Simulation summary

Bi16HfIn15 (I-4m2) by PBEsol → cell parameter a 9.841 Å, c lattice constant 19.13 Å
barium hexaboride (BaB6) (Pm-3m), (1 1 0) face, 6.0-Å-thick slab by PBEsol → surface energy per unit area 2.8 J/m^2
BaPdS2 (Cmcm) by HSE06 → theoretical E_g 1.5 eV
RhV7 (Im-3m) by r2SCAN → cell parameter a 5.952 Å
strontium tellurate (SrTeO4) (P2/c) by PBEsol → harmonic mean of the directional hole effective masses 2.453 m₀
Cd3MgTe6Zn2 (Cm) by MACE-MPA-0 (machine-learned potential) → average volume per atom 34 Å3/atom
Ag5Cu3 (P4mm), Cd substituting for Cu (site 1 of 3), 1 in 12 by r2SCAN+rVV10 → average DOS within approximately ±0.4 eV of the Fermi level 0.276 states/eV per atom
BiK4O12Ta3 (Im-3m), neutral missing O atom (next to 1 Bi and 1 Ta), 40-atom supercell, referenced to the pure elements by SevenNet-0 (machine-learned potential) → defect formation enthalpy ΔH_f 1.1 eV
Ce2N2Se(10-11) surface (P-3m1), 12.1-Å-thick slab by PBEsol → ionization potential (IP) 2.8 eV
Cd3Ce (I4/mmm) by PBEsol → average volume per atom 23 Å3/atom
Pb3SSe2 (C2/c), Cl substituting for S, site fraction 1/6 by HSE06 (remark: doubtful: it includes the strain energy of another functional's geometry) → substitutional energy -0.3 eV
BaBiO6SbSr (R3), Rb substituting for Ba, site fraction 1/4 by HSE06 → theoretical E_gap (HOMO-LUMO) 0.000 eV
Ag2GaInY4(11-20) surface (R-3m), 10.2-Å-thick slab by r2SCAN → mean NN distance 3.046 Å, height difference between the highest and lowest nuclei in the film 8.243 Å, minimum nearest-neighbour distance 2.936 Å
C4Hf3Zr (P4/mmm) by BEEF-vdW → average DOS within approximately ±0.4 eV of the Fermi level 0.144 states/eV per atom
Hf3MnZr2 (Cmmm) by TM (remark: doubtful: it includes the strain energy of another functional's geometry) → formation energy from the elements 0.0 eV atom⁻¹
Cd2Zn5S6Se (R3m), neutral Zn-on-Cd antisite (next to 4 S), 42-atom cell, from the pure elements by PET-OMat-S+D3(BJ) (machine-learned potential) → defect formation enthalpy ΔH_f -0.5 eV